Simulation summary

Q: What does r2SCAN+rVV10 give for a vacuum-separated Hf₀.₅Zr₀.₅O₂ (001) slab containing 2 cation layers and constructed from the monoclinic structure (space group P21/c) (alternating Hf/Zr planes, optimized in-plane lattice constants, areas from the as-cut cell, no adsorbates) (remark: not checked against measurements; the film left that phase as it relaxed, and what it became depends on the search)?
A: The stabilisation from relaxing the in-plane cell is 500.8 meV per cation.